orthorhombic La<sub>5</sub>Sb<sub>2</sub>Te<sub>2</sub> in Cmce by r²SCAN+rVV10 => La 5d partial density of states at the Fermi level per eV per La atom 1.00, La 4f partial density of states at the Fermi level per eV per La atom 0.092, Sb 5s partial density of states at the Fermi level per eV per Sb atom 0.011, Sb 5p partial density of states at the Fermi level per eV per Sb atom 0.097, Te 5s partial density of states at the Fermi level per eV per Te atom 0.005, Te 5p partial density of states at the Fermi level per eV per Te atom 0.060
tetragonal CaIn<sub>2</sub>Bi<sub>5</sub> in I4/mmm by r²SCAN+rVV10 => Ca 3d partial density of states at the Fermi level per eV per Ca atom 0.37, In 5s partial density of states at the Fermi level per eV per In atom 0.18, In 5p partial density of states at the Fermi level per eV per In atom 0.28, Bi 6s partial density of states at the Fermi level per eV per Bi atom 0.031, Bi 6p partial density of states at the Fermi level per eV per Bi atom 0.68
trigonal Ba<sub>3</sub>Pt<sub>4</sub>In<sub>2</sub>Ga<sub>2</sub> in P-3m1 by DFT (r2SCAN) => Ba 5d partial density of states at the Fermi level per eV per Ba atom 0.47, Pt 5d partial density of states at the Fermi level per eV per Pt atom 0.21, In 5s partial density of states at the Fermi level per eV per In atom 0.059, In 5p partial density of states at the Fermi level per eV per In atom 0.43, Ga 4s partial density of states at the Fermi level per eV per Ga atom 0.064, Ga 4p partial density of states at the Fermi level per eV per Ga atom 0.90
orthorhombic Ta<sub>2</sub>P<sub>3</sub>Se<sub>8</sub> in Pbam by r²SCAN+rVV10 => Ta 5d partial density of states at the Fermi level per eV per Ta atom 0.13, P 3p partial density of states at the Fermi level per eV per P atom 0.17, Se 4p partial density of states at the Fermi level per eV per Se atom 0.28
CuInSn in F-43m by DFT (r2SCAN) => Cu 3d partial density of states at the Fermi level per eV per Cu atom 0.097, In 5s partial density of states at the Fermi level per eV per In atom 0.13, In 5p partial density of states at the Fermi level per eV per In atom 0.24, Sn 5s partial density of states at the Fermi level per eV per Sn atom 0.078, Sn 5p partial density of states at the Fermi level per eV per Sn atom 0.39
MgIn2GaSn2 in Ibam by DFT (r2SCAN) => In 5s partial density of states at the Fermi level per eV per In atom 0.13, In 5p partial density of states at the Fermi level per eV per In atom 0.22, Ga 4s partial density of states at the Fermi level per eV per Ga atom 0.17, Ga 4p partial density of states at the Fermi level per eV per Ga atom 0.15, Sn 5s partial density of states at the Fermi level per eV per Sn atom 0.037, Sn 5p partial density of states at the Fermi level per eV per Sn atom 0.34
orthorhombic CaCu<sub>2</sub>Au<sub>10</sub> in Fmmm by DFT (r2SCAN) => Ca 3d partial density of states at the Fermi level per eV per Ca atom 0.20, Cu 3d partial density of states at the Fermi level per eV per Cu atom 0.11, Au 5d partial density of states at the Fermi level per eV per Au atom 0.077
Sb3Te in Pmm2 by r²SCAN+rVV10 => Sb 5s partial density of states at the Fermi level per eV per Sb atom 0.046, Sb 5p partial density of states at the Fermi level per eV per Sb atom 0.50, Te 5s partial density of states at the Fermi level per eV per Te atom 0.064, Te 5p partial density of states at the Fermi level per eV per Te atom 0.27